First-principles data

A Si substitutional on Ga (site 2 of 5) in In3Ga5P8 (indium gallium phosphide) (Cm) (1 out of 15) was studied in r2SCAN+D3(BJ) (remark: doubtful: the moment doesn't fit the electron count, so bands are partly filled on this k-mesh), where its total spin magnetic moment of the cell equals 0.518 Bohr magnetons and its largest on-site spin moment equals 0.039 Bohr magnetons.
Within r2SCAN, O substituting for F (next to 1 Zn) in Fr2ZnF4 (I4/mmm) (1 in 20) is found to have a total spin magnetic moment of the cell of 1 Bohr magnetons and a largest on-site spin moment of 0.812 Bohr magnetons.
Within r2SCAN+rVV10, a Fe substitutional on Cu in chalcopyrite copper gallium telluride (1 out of 8) is found to have a total spin magnetic moment of the cell of 3 Bohr magnetons and a largest on-site spin moment of 2.848 Bohr magnetons.
Within WC, Hf substituting for La in LaLuO3 (Pnma) (1 in 8) is found to have a total spin magnetic moment of the cell of 1 Bohr magnetons and a largest on-site spin moment of 0.308 Bohr magnetons.
Ti substituting for Gd in GdTaO4 (P2/c) (1 in 4) was studied in PBEsol+SOC (remark: doubtful), where its total spin magnetic moment of the cell equals 21.86 Bohr magnetons, its largest on-site spin moment equals 6.740 Bohr magnetons and its maximum absolute site-resolved orbital moment m_orb equals 0.045 Bohr magnetons.
A Ge substitutional on Al (site 6 of 8) in Al8AsSb7 (P3m1) (1 out of 32) was studied in r2SCAN (remark: doubtful: the moment doesn't fit the electron count, so bands are partly filled on this k-mesh), where its total spin magnetic moment of the cell equals 0.556 Bohr magnetons and its largest on-site spin moment equals 0.079 Bohr magnetons.
A neutral Li interstitial in Cu2Ti3O8 (C2/m) (26-atom cell) was studied in r2SCAN+D3(BJ) (remark: not the ground state), where its total spin magnetic moment of the cell equals 3 Bohr magnetons and its largest on-site spin moment equals 0.548 Bohr magnetons.
A neutral vacant vanadium site in a sheet of vanadium oxyphosphate (calculated in a cell of 28 atoms) was studied in r2SCAN, where its total spin magnetic moment of the cell equals 1 Bohr magnetons and its largest on-site spin moment equals 0.333 Bohr magnetons.
Ti substituting for Al in chalcopyrite CuAlS2 (I-42d) (1 in 8) was studied in r2SCAN+rVV10, where its total spin magnetic moment of the cell equals 1 Bohr magnetons and its largest on-site spin moment equals 0.823 Bohr magnetons.
Within r2SCAN+rVV10, a Se substitutional on Br (6-fold site) in bromide of Millon's base (Hg2NBr) (1 out of 8) is found to have a total spin magnetic moment of the cell of 1 Bohr magnetons and a largest on-site spin moment of 0.850 Bohr magnetons.
A neutral Al vacancy (site 4 of 6) in Al8As3Sb5 (Pm) (64-atom cell) was studied in PBEsol (remark: doubtful), where its total spin magnetic moment of the cell equals 0.152 Bohr magnetons and its largest on-site spin moment equals 0.027 Bohr magnetons.
Within SCAN+rVV10, Se substituting for P (site 1 of 8) in Ga3Al3B2P8 (R3m) (1 in 24) (remark: doubtful: the k-mesh, or the interpolation on it, may be too coarse) is found to have a total spin magnetic moment of the cell of 0.250 Bohr magnetons and a largest on-site spin moment of 0.038 Bohr magnetons.
An Au substitutional on Fe in Cu3FeS4 (copper iron sulfide) (I-42m) (1 out of 4) was studied in HSE06, where its total spin magnetic moment of the cell equals 8.485 Bohr magnetons and its largest on-site spin moment equals 3.550 Bohr magnetons.
A S substitutional on I in Rb3OI (P6_3/mmc) (1 out of 6) was studied in DD-RSH-CAM, where its total spin magnetic moment of the cell equals 1 Bohr magnetons and its largest on-site spin moment equals 0.138 Bohr magnetons.
Within r2SCAN, a Ba substitutional on K in KBOC (R3m) (1 out of 9) is found to have a total spin magnetic moment of the cell of 1 Bohr magnetons and a largest on-site spin moment of 0.121 Bohr magnetons.
Within MGGAC, a Hg substitutional on Ag in AgH3NBr (P2_1/m) (1 out of 8) is found to have a total spin magnetic moment of the cell of 1.002 Bohr magnetons and a largest on-site spin moment of 0.348 Bohr magnetons.
Within PBEsol, a Cu substitutional on Cd (site 4 of 5) in Cd5ZnSTe5 (P3m1) (1 out of 15) (remark: doubtful) is found to have a total spin magnetic moment of the cell of 0.065 Bohr magnetons and a largest on-site spin moment of 0.021 Bohr magnetons.
Within EV93, a Hf substitutional on Sc in wolframite-type scandium niobate (P2/c) (1 out of 4) is found to have a total spin magnetic moment of the cell of 0.998 Bohr magnetons and a largest on-site spin moment of 0.583 Bohr magnetons.
Within optB88-vdW, Pb substituting for Bi in SrBi2Al2O7 (R32) (1 in 8) is found to have a total spin magnetic moment of the cell of 1 Bohr magnetons and a largest on-site spin moment of 0.295 Bohr magnetons.
A neutral F vacancy (site 1 of 6) in CsSnGaF6 (P1) (27-atom cell) was studied in PBEsol, where its total spin magnetic moment of the cell equals 1 Bohr magnetons.
Within r2SCAN+D3(BJ), a Sb substitutional on S (site 3 of 4) in TiSn3S8 (titanium tin sulfide) (P-3m1) (1 out of 24) (remark: doubtful: the moment doesn't fit the electron count, so bands are partly filled on this k-mesh) is found to have a total spin magnetic moment of the cell of 0.751 Bohr magnetons and a largest on-site spin moment of 0.155 Bohr magnetons.
Within mBEEF, a neutral vacant Cl site in RbBrCl2 (R-3m) (calculated in a cell of 48 atoms) is found to have a total spin magnetic moment of the cell of 1.003 Bohr magnetons and a largest on-site spin moment of 0.458 Bohr magnetons.
A Pd substitutional on Pb in clausthalite (lead(II) selenide) (1 out of 16) was studied in PBEsol (remark: doubtful), where its total spin magnetic moment of the cell equals 0.249 Bohr magnetons and its largest on-site spin moment equals 0.093 Bohr magnetons.
An Ir substitutional on Cu in anti-ReO3 copper(I) nitride (1 out of 24) was studied in PBEsol (remark: doubtful), where its total spin magnetic moment of the cell equals 0.218 Bohr magnetons and its largest on-site spin moment equals 0.082 Bohr magnetons.
Sn substituting for Sb in Ca2ScSbO6 (P21/c) (1 in 4) was studied in r2SCAN, where its total spin magnetic moment of the cell equals 1 Bohr magnetons and its largest on-site spin moment equals 0.126 Bohr magnetons.
Within LDA, a neutral vacant Fe site (8-fold site) in intermetallic V4CrFe3 (P4/mmm) (calculated in a cell of 32 atoms) (remark: doubtful) is found to have a total spin magnetic moment of the cell of 0.974 Bohr magnetons.
Within rVV10, a neutral H vacancy (site 2 of 3) in CoC6N6H8O2 (C2/m) (46-atom cell) is found to have a total spin magnetic moment of the cell of 7 Bohr magnetons and a largest on-site spin moment of 2.718 Bohr magnetons.
Within r2SCAN, a C substitutional on N (5-fold site) in magnesium nitride (P6_3/mmc) (1 out of 28) is found to have a total spin magnetic moment of the cell of 1 Bohr magnetons and a largest on-site spin moment of 0.510 Bohr magnetons.
An I substitutional on Cl in cubic perovskite thallium manganese chloride (Pm-3m) (1 out of 18) was studied in r2SCAN, where its total spin magnetic moment of the cell equals 0.000 Bohr magnetons and its largest on-site spin moment equals 4.487 Bohr magnetons.
Within PBEsol, a Si substitutional on P in KDP (Fdd2) (1 out of 4) is found to have a total spin magnetic moment of the cell of 1 Bohr magnetons and a largest on-site spin moment of 0.210 Bohr magnetons.
Within PBEsol, a Pt substitutional on Ta in wolframite indium tantalate (25% Pt doping) is found to have a total spin magnetic moment of the cell of 1 Bohr magnetons and a largest on-site spin moment of 0.306 Bohr magnetons.
Within r2SCAN+D3(BJ), a neutral vacant As site (next to 3 W) in WMoAs2Br2 (P3m1) (calculated in a cell of 24 atoms) is found to have a total spin magnetic moment of the cell of 1.001 Bohr magnetons and a largest on-site spin moment of 0.261 Bohr magnetons.